Computed values

ωB97M-V//ωB97X-D3(BJ) run on the gas-phase dissociative electron attachment e⁻ + CoFCl(tmeda) → CoF(tmeda) + Cl⁻, tmeda: tetramethylethylenediamine (remark: not checked against measurements) finished: 0 K thermochemical threshold energy = 0.97 eV
r²SCAN-D4//ωB97X-D3(BJ) run on gas-phase dissociative ionization e⁻ + AsMe2(OiPr) → AsMe2⁺ + OiPr + 2 e⁻ (remark: not checked against measurements) finished: 0 K thermochemical threshold energy = 10.87 eV
CCSD(T)//ωB97X-D3(BJ) run on the gas-phase dissociative ionization e⁻ + MgCp(NHMe) → MgCp⁺ + NHMe + 2 e⁻ (remark: not checked against measurements) finished: 0 K thermochemical threshold energy = 9.79 eV
CCSD(T)//ωB97X-D3(BJ) run on gas-phase dissociative electron attachment e⁻ + TaCl3(OMe) → TaCl2(OMe)⁻ + Cl (remark: not checked against measurements) finished: 0 K thermochemical threshold energy = 3.33 eV
r²SCAN-D4//ωB97X-D3(BJ) run on gas-phase dissociative electron attachment e⁻ + V(NtBu)F3 → V(NtBu)F2⁻ + F (remark: not checked against measurements) finished: 0 K thermochemical threshold energy = 3.93 eV
ωB97M-V//ωB97X-D3(BJ) run on gas-phase ion-pair formation e⁻ + Ti(tBu)(OMe)3 → Ti(tBu)(OMe)2⁺ + OCH3⁻ + e⁻ (remark: not checked against measurements) finished: 0 K thermochemical threshold energy = 8.92 eV
ωB97M-V//ωB97X-D3(BJ) run on hmds⁻-forming DEA pathway of gaseous ZrCl₃(hmds), e⁻ + ZrCl₃(hmds) → ZrCl₃ + hmds⁻, hmds: bis(trimethylsilyl)amido (remark: not checked against measurements) finished: 0 K thermochemical threshold energy = 2.03 eV
r²SCAN-D4//ωB97X-D3(BJ) run on the gas-phase dissociative ionization e⁻ + YCl2(OSiMe3) → YCl2 + OSiMe3⁺ (rearranged) + 2 e⁻ (remark: not checked against measurements) finished: 0 K thermochemical threshold energy = 11.78 eV
PBE0-D3(BJ)//ωB97X-D3(BJ) run on gas-phase dissociative electron attachment e⁻ + ZrCl3(hfac) → ZrCl2(hfac) + Cl⁻, hfac: hexafluoroacetylacetonato (remark: not checked against measurements) finished: 0 K thermochemical threshold energy = 0.03 eV
B2GP-PLYP-D3(BJ)//ωB97X-D3(BJ) run on the gas-phase dissociative electron attachment e⁻ + SnCl3(hfac) → SnCl2(hfac)⁻ + Cl, hfac: hexafluoroacetylacetonato (remark: not checked against measurements) finished: 0 K thermochemical threshold energy = -0.97 eV
PBE0-D3(BJ)//ωB97X-D3(BJ) run on gas-phase dissociative ionization e⁻ + FeCpEt(CO)2 → FeEt(CO)2 + Cp⁺ + 2 e⁻ (remark: not checked against measurements) finished: 0 K thermochemical threshold energy = 11.27 eV
CCSD(T)//ωB97X-D3(BJ) run on gas-phase ion-pair formation e⁻ + GaCl3(NHMe2) → GaCl2(NHMe2)⁺ + Cl⁻ + e⁻ (remark: not checked against measurements) finished: 0 K thermochemical threshold energy = 7.41 eV
CCSD(T)//ωB97X-D3(BJ) run on gas-phase dissociative electron attachment e⁻ + ZnMe2(NHMe2) → ZnMe(NHMe2) + CH3⁻ (remark: not checked against measurements) finished: 0 K thermochemical threshold energy = 3.17 eV
r²SCAN-D4//ωB97X-D3(BJ) run on gas-phase dissociative ionization e⁻ + AsH2(hmds) → AsH(hmds)⁺ + H + 2 e⁻, hmds: bis(trimethylsilyl)amido (remark: not checked against measurements) finished: 0 K thermochemical threshold energy = 9.42 eV
ωB97M-V//ωB97X-D3(BJ) run on gas-phase dissociative electron attachment e⁻ + YCl2(NMe2) → YCl2⁻ + NMe2 (remark: not checked against measurements) finished: 0 K thermochemical threshold energy = 2.22 eV
B2GP-PLYP-D3(BJ)//ωB97X-D3(BJ) run on the gas-phase dissociative electron attachment e⁻ + TaF4(NiPr2) → TaF4 + NiPr2⁻ (remark: not checked against measurements) finished: 0 K thermochemical threshold energy = 3.26 eV
ωB97M-V//ωB97X-D3(BJ) run on gas-phase dissociative electron attachment e⁻ + MoCl5(OSiMe3) → MoCl4(OSiMe3)⁻ + Cl (remark: not checked against measurements; far from the other functionals) finished: 0 K thermochemical threshold energy = -2.71 eV
ωB97M-V//ωB97X-D3(BJ) run on gas-phase ion-pair formation e⁻ + CoCp(CO)(SMe2) → Co(CO)(SMe2)⁺ + Cp⁻ + e⁻ (remark: not checked against measurements; a ground state's spin is unsure) finished: 0 K thermochemical threshold energy = 6.90 eV
ωB97M-V//ωB97X-D3(BJ) run on gas-phase dissociative electron attachment e⁻ + Zr(OMe)4(OMe2) → Zr(OMe)3(OMe2) + OCH3⁻ (remark: not checked against measurements) finished: 0 K thermochemical threshold energy = 3.36 eV
ωB97M-V//ωB97X-D3(BJ) run on the gas-phase dissociative ionization e⁻ + MgCl(NEtMe) → Mg(NEtMe) + Cl⁺ + 2 e⁻ (remark: not checked against measurements) finished: 0 K thermochemical threshold energy = 17.96 eV
r²SCAN-D4//ωB97X-D3(BJ) run on the gas-phase dissociative electron attachment e⁻ + ScH(iPr)2 → ScH(iPr)⁻ + iPr (remark: not checked against measurements) finished: 0 K thermochemical threshold energy = 1.90 eV
PBE0-D3(BJ)//ωB97X-D3(BJ) run on the gas-phase ion-pair formation e⁻ + Zr(OMe)4(NCMe) → Zr(OMe)4⁻ + MeCN⁺ + e⁻, NCMe: acetonitrile (remark: not checked against measurements) finished: 0 K thermochemical threshold energy = 12.54 eV
CCSD(T)//ωB97X-D3(BJ) run on gas-phase dissociative electron attachment e⁻ + GeMe3(NHMe) → GeMe3 + NHMe⁻ (remark: not checked against measurements) finished: 0 K thermochemical threshold energy = 3.15 eV
r²SCAN-D4//ωB97X-D3(BJ) run on gas-phase ion-pair formation e⁻ + Ni(vtms)(CO)3 → Ni(vtms)(CO)2⁻ + CO⁺ + e⁻, vtms: vinyltrimethylsilane (remark: not checked against measurements; the double hybrid and the other functionals disagree) finished: 0 K thermochemical threshold energy = 14.00 eV
CCSD(T)//ωB97X-D3(BJ) run on gas-phase dissociative electron attachment e⁻ + SbCl2(NHtBu) → SbCl2 + NHtBu⁻ (remark: not checked against measurements) finished: 0 K thermochemical threshold energy = 1.95 eV
PBE0-D3(BJ)//ωB97X-D3(BJ) run on the gas-phase dissociative electron attachment e⁻ + MgPhCl → MgPh⁻ + Cl (remark: not checked against measurements) finished: 0 K thermochemical threshold energy = 3.61 eV
CCSD(T)//ωB97X-D3(BJ) run on gas-phase dissociative electron attachment e⁻ + SnH2(NMe2)2 → SnH2(NMe2) + NMe2⁻ (remark: not checked against measurements) finished: 0 K thermochemical threshold energy = 2.07 eV
CCSD(T)//ωB97X-D3(BJ) run on gas-phase dissociative electron attachment e⁻ + TaCl3(NMe2) → TaCl2(NMe2) + Cl⁻ (remark: not checked against measurements; a ground state's spin is unsure) finished: 0 K thermochemical threshold energy = 0.99 eV
r²SCAN-D4//ωB97X-D3(BJ) run on gas-phase dissociative ionization e⁻ + Cr(CO)5(CNMe) → Cr(CO)4(CNMe) + CO⁺ + 2 e⁻, CNMe: methyl isocyanide finished: 0 K thermochemical threshold energy = 15.74 eV
r²SCAN-D4//ωB97X-D3(BJ) run on the gas-phase dissociative ionization e⁻ + SbCl3(SMe2) → SbCl3 + Me2S⁺ + 2 e⁻ (remark: not checked against measurements) finished: 0 K thermochemical threshold energy = 8.82 eV
ωB97M-V//ωB97X-D3(BJ) run on gas-phase dissociative electron attachment e⁻ + Zr(NMe2)3(SMe) → Zr(NMe2)3⁻ + SMe (remark: not checked against measurements) finished: 0 K thermochemical threshold energy = 3.77 eV
CCSD(T)//ωB97X-D3(BJ) run on the gas-phase ion-pair formation e⁻ + C2F5CH=CH2 → CF3CF2CHCH⁺ (rearranged) + H⁻ + e⁻, parent molecule: 3,3,4,4,4-pentafluoro-1-butene (remark: not checked against measurements) finished: 0 K thermochemical threshold energy = 12.59 eV